First-principles data

Formula & Symmetry & System & Theory & Remark & Result \\
\hline
PbCd$_{2}$S$_{3}$ & C2/c & - & r2SCAN & - & ⟨d$_{NN}$⟩ (S site, 6-fold coordination) 2.821 angstrom \\
BaSeCl & Immm & - & PET-MAD-S 1.6 (machine-learned potential) & - & ΔH$_{f}$ -2.30 eV per atom \\
In3Ga2P2As3 & Imm2 & -3.6% biaxial strain in the (010) plane, other dimensions held & HSE06 & - & computed direct band gap 1.326 eV; ΔE vs. the undeformed cell 37.13 meV/atom; half-trace of the in-plane stress tensor (compression negative) -7.209 GPa \\
Sr2WTiO6 & C2/m & - & SevenNet-l3i5 (machine-learned potential) & without LO-TO splitting & maximum zone-center phonon frequency (no LO-TO splitting) 695 1/cm \\